crystal	space group	system	method	remark	result
amorphous In-Ga-Zn oxide (In:Ga:Zn = 1:3:2)	-	Ga atom (with a share of the trapped electrons; neighbours O at 1.85, 1.90 and 1.92 Å; nearest metal Ga at 2.44 Å; 1.75 Å from the defect) at an O vacancy (charge 0; the missing O was bonded to 1 In and 2 Ga; nearest metals Ga at 1.6 Å, Ga at 1.8 Å, In at 2.5 Å, Ga at 3.0 Å and Zn at 3.2 Å)	r2SCAN ΔSCF	not checked against measurements; a learned potential made the glass	ΔBE(Ga 2p) relative to the Ga mean in the defect-free film -0.49 eV
(101) surface of α-cristobalite SiO2 with a single-silanol density of 4.9 nm⁻²	-	O atom (in C4H10O2Sb; bonded to C and Sb; accepting an H bond from O) of the adsorbed product of the step O-H* + Sb(OEt)3 → O-Sb(OEt)2* + EtOH, coverage 0.61 per nm²	r2SCAN on r2SCAN+rVV10 geometries	the product may have lower forms	ground-state QTAIM charge of O -1.19 e
Al3Ru2	I4/mmm	S_i diffusion, at the highest saddle for diffusion in three dimensions, S next to 2 Al and 3 Ru	r²SCAN	-	vibrational quantum of S for the lower of two modes orthogonal to the reaction coordinate (rigid host) 52 meV; higher vibrational energy ħω of S perpendicular to the migration path (host atoms fixed) 66 meV
SiH3N(CH3)2* → N(CH3)2* + SiH3* over CoSi(100) terminated by Co and Si, CO precoverage 3.4 nm⁻²	-	1.17 nm² cell	rev-vdW-DF2	this method missed its lab check on clean surfaces' barriers; an adsorbed state may be short-lived; it may split as it lands; only an estimate, as no saddle converged	intrinsic activation energy of the surface step, from the adsorbed reactant 1.23 eV
HfSiO4	I4_1/amd	boron substitutional on silicon next to a nitrogen substitutional on oxygen, in its lowest form at each charge	HSE06	the pair may not be bound; not checked against measurements	charge-state transition level (-2/-1) referenced to the VBM 3.55 eV; pressure coefficient of the (-1/-2) charge transition level with respect to the valence band edge 14 meV/GPa; pressure dependence of the (-1/-2) level depth below E_C, d(E_C − E_T)/dP 11 meV/GPa
Co2Si	Pnma	randomly placed Si atoms on Co sites, 12.0 per 100 lattice sites, or 18% of the Co sites, begun with parallel moments	PBEsol	a cell changed shape, which a film might not allow	closest Si···Si contact 2.31 Å; d_min(Si–Co) 2.16 Å; closest Co···Co contact 2.39 Å
bare NiSi(010), in the setting Pnma, whose b is the shortest axis	-	I atom (bonded to Si of the surface) of reacted TiI4 (split into I2Ti (on Ni and Si), I (on Si) and I (on Ni)), coverage 0.89 per nm²	RPBE ΔSCF on r2SCAN+rVV10 geometries	not checked against measurements; the thin slab distorts; the surface is metastable, as it has a lower form; other products may be lower	core-level I 3d5/2 binding-energy shift (relative to I bonded to Ti in gaseous titanium tetraiodide, after adding the adsorbate-free surface's work function) -2.26 eV
amorphous indium gallium oxide with an atomic In:Ga ratio of 1:1	-	O atom (bonded to 3 Ga at 1.84 to 1.90 Å), defect-free, quenched sample 5	HSE06 on r2SCAN geometries	such values missed their lab check; a learned potential made the glass	¹⁷O quadrupolar coupling constant C_Q 5.83 MHz
gaseous As(NHMe)3⁺	-	doublet, cation of: tris(methylamino)arsine	ωB97X-D3(BJ)	-	As–N distance (center to ligand) 1.787 Å; smallest nitrogen–arsenic–nitrogen angle 103 degrees; ∠(N–As–N)_max 105 degrees
Zr-site-substituted BaZrO3 in the perovskite structure (2 Sn per 8 f.u.)	-	one quasi-random cell, stress-free, space group P4/mmm	HSE06 on r2SCAN+rVV10 geometries	not checked against measurements; its symmetry isn't settled	computed band gap 4.91 eV
aqueous HF-assisted peracetic acid oxidation of the Si-H bond of Si(GeH3)3-H, a cluster model for SiGe	-	3 further explicit waters, etchant at 1 mol/L, its parts already together, one-step oxidation	PBE0-D3(BJ)/SMD//B3LYP-D4	this method missed its lab check	free energy of the pre-reaction complex with respect to the isolated reactants at 25 °C 14.1 kJ/mol; Gibbs energy barrier at 25 °C measured from the free reactants (Si-H and O-O bond scission, Si-O and H-O bond formation, transfer of 4 H) 116.8 kJ/mol; G(product complex) − G(separated reactants) at 25 °C -384.0 kJ/mol
amorphous In-Ga-Zn oxide (In:Ga:Zn = 1:3:6)	-	O atom (bonded to 2 Ga and 1 Zn; 2.90 Å from the defect) at an O vacancy holding one H (charge -1; as H on metal; the missing O was bonded to 2 Ga and 2 Zn; nearest metals Zn at 1.8 Å, Zn at 2.2 Å, Ga at 2.7 Å, Ga at 3.1 Å and Ga at 3.4 Å)	r²SCAN	such values missed their lab check; a learned potential made the glass; it may ionize in a larger cell; metals trap two of the electrons, and in HSE06 such forms are almost never as stable as charge +1	¹⁷O quadrupolar coupling constant C_Q 5.13 MHz; asymmetry η_Q of the quadrupole coupling tensor 0.87